| formula | system | method | remark | result |
|---|---|---|---|---|
| Si-Si bond hydrolysis (Si cluster model: Si(SiH3)F2-SiH3, assisting base: ethylenediamine, solvent: water) | 3 additional explicit H₂O, etchant at 1 mol L⁻¹, associative reaction path | PBE0-D3(BJ)/SMD//B3LYP-D4 | this method missed its lab check | ΔG_RC relative to isolated reactants (T = 25 °C) 24.5 kJ mol⁻¹; free energy of TS1 (Si–O formation with H transfer) relative to the isolated reactants at 25 °C 25.0 kJ mol⁻¹; Gibbs energy change from the separated reactants to the first intermediate (adduct) at 25 °C -30.8 kJ mol⁻¹; G(INT2, adduct) − G(separated reactants) at 25 °C -11.8 kJ mol⁻¹; Gibbs energy of the third transition state relative to the separated reactants (Si-Si breaks, 25 °C) 3.2 kJ/mol; ΔG(INT3) vs. separated reactants (bond broken, new group on the center, 25 °C) -14.2 kJ mol⁻¹ |
| aqueous cleavage of the Ge-Ge bond of GeH2(GeH3)-GeH3 (a cluster model of germanium) by HF with acetic acid | with 3 extra waters treated explicitly, 1 mol L⁻¹ preassembled etchant, direct pathway involving no adduct | ωB97M-V/SMD//B3LYP-D4 | this method missed its lab check | ΔG_RC relative to isolated reactants (T = 25 °C) 26.8 kJ mol⁻¹; free energy of activation (ΔG‡) measured from the separate reactants for Ge-Ge bond rupture accompanied by Ge-F bond formation and 2 hydrogen transfers at 25 °C 156.1 kJ mol⁻¹; relative free energy of the product complex (PC) at 25 °C, with the sum of the isolated reactants set to zero 29.5 kJ mol⁻¹ |
| Si-C bond-breaking step in wet etching of low-k SiCOH (modeled by the SiF3-CH3 cluster) by aqueous OH⁻ | no further explicit waters, etchant at 1 mol/L, associative path | DLPNO-CCSD(T)/CBS//B3LYP-D4 plus ωB97M-V/SMD solvation | this method missed its lab check; with so few waters the separated reactants lie too high, so the etchant seems too reactive | ΔG_RC relative to isolated reactants (T = 25 °C) 19.0 kJ mol⁻¹; G(TS1) − G(separated reactants) for Si–O formation at 25 °C 27.1 kJ mol⁻¹; ΔG(INT) vs. separated reactants (adduct, 25 °C) -96.4 kJ mol⁻¹; ΔG of TS2 vs. separated reactants (Si–C cleavage + H transfer, 25 °C) 57.1 kJ mol⁻¹; relative free energy of the product complex (PC) at 25 °C, with the sum of the isolated reactants set to zero -162.7 kJ mol⁻¹ |
| the aqueous cleavage of the Si-O bond of Si(NH2)(OH)2-OSiH3 (a cluster model of silicon oxynitride) by HF with H3O⁺ | 3 further explicit waters, etchant at 1 mol/L, its parts already together, associative path | PBE0-D3(BJ)/SMD//B3LYP-D4 | this method missed its lab check | ΔG_RC relative to isolated reactants (T = 25 °C) -26.7 kJ mol⁻¹; G(TS1) − G(separated reactants) for Si–F formation at 25 °C -1.8 kJ mol⁻¹; ΔG(INT) vs. separated reactants (adduct, 25 °C) -53.7 kJ mol⁻¹; free energy of the second transition state (Si–O bond breaking and hydrogen transfer) with respect to the isolated reactants at 25 °C -3.2 kJ mol⁻¹; relative free energy of the product complex (PC) at 25 °C, with the sum of the isolated reactants set to zero -31.6 kJ mol⁻¹ |
| aqueous scission of the boron–oxygen bond in B(OH)2-OB(OH)2 (a molecular model for B2O3) by HF in the presence of H3O⁺ | explicit solvation by 3 extra waters, 1 molar etchant in preassociated form, associative channel | LC-ωPBE-D3(BJ)/SMD//B3LYP-D4 | this method missed its lab check | ΔG_RC relative to isolated reactants (T = 25 °C) 33.3 kJ mol⁻¹; ΔG‡(TS1) relative to separated reactants (B–F formation + 3 H transfers, 25 °C) 55.3 kJ mol⁻¹; Gibbs energy change from the separated reactants to the first intermediate (adduct) at 25 °C 15.5 kJ mol⁻¹; G(INT2, adduct) − G(separated reactants) at 25 °C 26.5 kJ mol⁻¹; ΔG(separated reactants → B-O cleavage TS3) at 25 °C 39.4 kJ mol⁻¹; relative free energy of the product complex (PC) at 25 °C, with the sum of the isolated reactants set to zero 17.0 kJ mol⁻¹ |
| the aqueous cleavage of the Si-N bond of Si(NH2)2-NH in the ring Si(NH2)2NH(SiH2NH)2 (a cluster model of silicon nitride) by water (helped by H3PO4) | 3 further explicit waters, etchant at 1 mol/L, associative path | PBE0-D3(BJ)/SMD//B3LYP-D4 | this method missed its lab check | ΔG_RC relative to isolated reactants (T = 25 °C) -24.6 kJ mol⁻¹; G(TS1) − G(separated reactants) for Si–O formation at 25 °C 20.3 kJ mol⁻¹; Gibbs energy change from the separated reactants to the first intermediate (adduct) at 25 °C 6.5 kJ mol⁻¹; G(INT2, adduct) − G(separated reactants) at 25 °C -42.0 kJ mol⁻¹; ΔG(separated reactants → H-transfer TS3) at 25 °C -24.3 kJ mol⁻¹; ΔG(INT3, adduct) vs. separated reactants at 25 °C -34.3 kJ mol⁻¹ |
| Ge–O bond cleavage in GeH2(SiH3)-OH (a cluster model of SiGe) by HF in aqueous solution | 3 additional explicit H₂O, etchant at 1 mol L⁻¹, associative reaction path | r2SCAN-D4/SMD//B3LYP-D4 | this method missed its lab check | ΔG_RC relative to isolated reactants (T = 25 °C) 13.6 kJ mol⁻¹; ΔG‡(TS1) relative to separated reactants (Ge–F formation + 4 H transfers, 25 °C) 50.9 kJ mol⁻¹; ΔG(INT) vs. separated reactants (adduct, 25 °C) 10.9 kJ mol⁻¹; relative free energy of the product complex (PC) at 25 °C, with the sum of the isolated reactants set to zero 10.6 kJ mol⁻¹ |
| the aqueous cleavage of the Si-C bond of Si(OH)3-CH(SiH3)2 (a cluster model of SiC or SiCO) by F⁻ | 3 further explicit waters, etchant at 1 mol/L, associative path | ωB97M-V/SMD//B3LYP-D4 | this method missed its lab check | ΔG_RC relative to isolated reactants (T = 25 °C) 12.7 kJ mol⁻¹; G(TS1) − G(separated reactants) for Si–F formation at 25 °C 41.6 kJ mol⁻¹; ΔG(INT) vs. separated reactants (adduct, 25 °C) 29.9 kJ mol⁻¹; ΔG of TS2 vs. separated reactants (Si–C cleavage + H transfer, 25 °C) 107.0 kJ mol⁻¹; relative free energy of the product complex (PC) at 25 °C, with the sum of the isolated reactants set to zero -49.2 kJ mol⁻¹ |